Q: What does r²SCAN+rVV10 give for orthorhombic BaAg2SnSe4 (barium silver tin selenide) (#23)?
A: The mass density is 5.89 g/cc, the E_compound − E_competing phases is -24 meV per atom and the cohesive energy is 3.72 eV atom⁻¹.
As measured, it has a density of 5.88 g/cm³ (orthorhombic, calculated from X-ray cell).

Q: What does r2SCAN give for tetragonal BaCrO2 (barium chromium oxide) (#123)?
A: The mass density is 5.94 g/cc, the E_compound − E_competing phases is 67 meV per atom and the cohesive energy is 5.20 eV atom⁻¹.

Q: What does BEEF-vdW give for UPtAs (P63/mmc) (remark: the magnetic order is undecided)?
A: The maximum magnetic moment on an individual atom is 2.56 μ_B, the saturation magnetic polarisation Js is 0.51 T, the spin polarization ratio at the Fermi energy (absolute value) is 75 % and the energy by which FM order is favored over the best competing order is 2 meV per magnetic atom.

Task: estimate the r2SCAN result for rhombohedral Fe(OH)3 (#161).
Answer: mass density 3.24 g/cc, E_compound − E_competing phases 41 meV per atom and cohesive energy 4.12 eV atom⁻¹
In experiments on Fe(OH)3 (phase not stated), the density is 3.12 g/cm³ and the cohesive energy is 2639.8 kJ/mol (298.15 K, atomisation enthalpy at 298 K).

Q: What does HSE06 give for monoclinic NdO(OH) (remark: 4f levels left out)?
A: The calculated minimum direct band gap is 5.61 eV.

Task: estimate the r2SCAN result for triclinic CdAl2SeS3 (#1).
Answer: formation energy per atom -1.11 eV atom⁻¹

Task: estimate the PBE result for monoclinic Be4P2O5F8 (#5).
Answer: mass density 1.40 g/cc, E_compound − E_competing phases -9 meV per atom and cohesive energy 5.28 eV atom⁻¹

Q: What does PBE give for hexagonal AgLaO2 (silver lanthanum oxide) (#194)?
A: The formation energy per atom is -2.20 eV atom⁻¹.

Task: estimate the PBEsol+DMFT at 600 K with U = 12 eV result for monoclinic Sr2NiTaO6 (strontium nickel tantalum oxide) (#15) (u: 12.0, double counting: following, kelvin: 600).
Answer: minimum of the magnetic-ion character at the VBM and at the CBM (DMFT, 0 if gapless or if the gap is set by a wide band) 0.0 %

Task: estimate the r²SCAN+rVV10 result for orthorhombic GdTe2O5Cl (#51).
Answer: formation energy per atom -1.90 eV atom⁻¹

Q: What does an optimally tuned hybrid give for triclinic SiBPO6 (#1)?
A: The calculated VBM–CBM gap is 10.48 eV.

Q: What does PBE give for hexagonal Cs3CrSe3 (cesium chromium selenide) (#193)?
A: The total magnetic moment per atom is 0.00 Bohr magnetons per atom.

Task: estimate the HSE06 result for monoclinic Lu2Bi2Hf3S12 (lutetium bismuth hafnium sulfide) (#12).
Answer: calculated minimum direct band gap 2.14 eV

Task: estimate the r²SCAN+rVV10 result for orthorhombic Ca2RuO3I (#63).
Answer: cell volume per atom 15.8 Å³/atom

Task: estimate the r²SCAN+rVV10 result for tetragonal K2Na2PdH4 (potassium sodium palladium hydride) (#107).
Answer: formation energy per atom -0.27 eV atom⁻¹

Q: What does r2SCAN give for rhombohedral RbErO2 (rubidium erbium oxide) (#166)?
A: The formation energy per atom is -3.01 eV atom⁻¹.

Q: What does r²SCAN+U give for trigonal VTcCl6 (vanadium technetium chloride) (#157)?
A: The maximum magnetic moment on an individual atom is 2.14 μ_B, the saturation magnetic polarisation Js is 0.00 T and the energy by which FM order is favored over the best competing order is -121 meV per magnetic atom.

Q: What does HSE06 give for orthorhombic SrSm2BeO5 (strontium samarium beryllium oxide) (#26) (remark: 4f levels left out)?
A: The calculated VBM–CBM gap is 5.58 eV.

Task: estimate the HSE06 result for NaLuF4 (I41/amd).
Answer: calculated VBM–CBM gap 9.06 eV

Q: What does HSE06 give for rhombohedral MgSi(BO3)2 (#148)?
A: The calculated minimum direct band gap is 8.11 eV, the mass density is 3.45 g/cc and the E_compound − E_competing phases is 88 meV per atom.

Task: estimate the r2SCAN result for tetragonal MgNiFe2Te4 (magnesium nickel iron telluride) (#121).
Answer: maximum magnetic moment on an individual atom 3.35 μ_B, saturation magnetic polarisation Js 0.00 T, spin polarization ratio at the Fermi energy (absolute value) 0.0 % and energy by which FM order is favored over the best competing order -76.8 meV per magnetic atom

Q: What does r2SCAN give for orthorhombic BaMnF4 (barium manganese fluoride) (#36)?
A: The mass density is 4.68 g/cc, the E_compound − E_competing phases is -8 meV per atom and the cohesive energy is 5.01 eV atom⁻¹.
As measured, it has a density of 4.59 g/cm³.

Task: estimate the r²SCAN+rVV10 result for rhombohedral Y4As2Te3 (#166).
Answer: cell volume per atom 30.1 Å³/atom

Task: estimate the HSE06 result for monoclinic Mn2O3(OH) (#4).
Answer: Eg (HSE06) 0.00 eV